B3LYP-D4/C-PCM predicts that the second intermediate of the SiF3–OSi(OH)3 cluster (modelling SiO2) during hydrolytic cleavage of its Si–O bond in water (no further explicit waters, etchant at 1 mol/L, associative path; at this point: adduct) has a Si–O distance to the leaving group of 1.991 angstrom.
B3LYP-D4/C-PCM gives the second transition state in the aqueous cleavage of the Si-O bond of Si(CH3)2-O in the ring Si(CH3)2O(SiH2O) (a cluster model of a low-k organosilicate) by H3PO4 (3 further explicit waters, etchant at 1 mol/L, associative path; at this point: 2 H transfers) a Si–O distance to the leaving group of 1.829 angstrom and an imaginary frequency (absolute value) of 356 cm-1.
B3LYP-D4/C-PCM gives the fourth transition state in the aqueous cleavage of the Si-O bond of Si(OH)2-O in the ring Si(OH)2O(SiH2O)3 (a cluster model of SiO2) by HF (3 further explicit waters, etchant at 1 mol/L, associative path; at this point: Si-O breaks) a Si–O distance to the leaving group of 2.160 angstrom and an imaginary frequency (absolute value) of 90 cm-1.
B3LYP-D4/C-PCM gives the second intermediate in the aqueous cleavage of the Si-O bond of SiF3-OZr(OH)3 (a cluster model of a silicate of Zr) by acid hydrolysis with H3O⁺ (3 further explicit waters, etchant at 1 mol/L, associative path; at this point: adduct) a Si–O distance to the leaving group of 1.790 angstrom.
B3LYP-D4/C-PCM predicts that the third transition state in the aqueous cleavage of the Si-O bond of Si(CF3)(OH)2-OSiH3 (a cluster model of a low-k film or a silane's monolayer) by H3PO4 (3 further explicit waters, etchant at 1 mol/L, associative path; at this point: Si-O breaks) has a Si–O distance to the leaving group of 2.245 angstrom and an imaginary frequency (absolute value) of 106 cm-1.
B3LYP-D4/C-PCM predicts that the intermediate in the aqueous cleavage of the Si-O bond of Si(CH3)(OH)2-OH (a cluster model of a low-k organosilicate) by OH⁻ (3 further explicit waters, etchant at 1 mol/L, associative path; at this point: adduct) has a Si–O distance to the leaving group of 1.717 angstrom.
B3LYP-D4/C-PCM predicts that the fourth transition state in the aqueous cleavage of the Si-O bond of Si-OH at a bridgehead of the cage Si(OSiH2O)3SiH (a cluster model of SiO2) by water (3 further explicit waters, in pure water, associative path; at this point: Si-O breaks) has a Si–O distance to the leaving group of 2.155 angstrom and an imaginary frequency (absolute value) of 76 cm-1.
B3LYP-D4/C-PCM predicts that the third stable intermediate on the aqueous HF pathway for Si-O bond breaking in Si(OSiH3)2(OH)-OH as a cluster model of SiO2 (3 further explicit waters, etchant at 1 mol/L, associative path; at this point: adduct) has a Si–O distance to the leaving group of 1.860 angstrom, a new-bond length d(Si–F) of 1.720 angstrom and an angle of the new bond relative to the bond to the leaving group of 180 °.
B3LYP-D4/C-PCM predicts that the third transition state in the aqueous cleavage of the Si-O bond of SiF3-OSiH3 (a cluster model of SiO2) by NH2OH (by its O) (3 further explicit waters, etchant at 1 mol/L, associative path; at this point: Si-O forms) has a Si–O distance to the leaving group of 1.661 angstrom, an imaginary frequency (absolute value) of 56 cm-1, a d(Si–O) of the forming bond of 2.969 angstrom and an angle θ between the incipient bond and the bond to the leaving group (LG) of 178 °.
B3LYP-D4/C-PCM predicts that the third intermediate in the aqueous cleavage of the Si-O bond of SiF3-OHf(OH)3 (a cluster model of a silicate of Hf) by HF2⁻ (3 further explicit waters, etchant at 1 mol/L, associative path; at this point: adduct) has a Si–O distance to the leaving group of 1.818 angstrom.
B3LYP-D4/C-PCM predicts that the second intermediate in the aqueous cleavage of the Si-O bond of Si(OH)3-OB(OH)3⁻ (a cluster model of borosilicate glass) by water (helped by NH3) (3 further explicit waters, etchant at 1 mol/L, associative path; at this point: adduct) has a Si–O distance to the leaving group of 1.943 angstrom.
B3LYP-D4/C-PCM gives the second transition state in the aqueous cleavage of the Si-O bond of Si(OH)3-OH by HF (6 further explicit waters, etchant at 1 mol/L, associative path; at this point: H transfer) a Si–O distance to the leaving group of 1.793 angstrom and an imaginary frequency (absolute value) of 460 cm-1.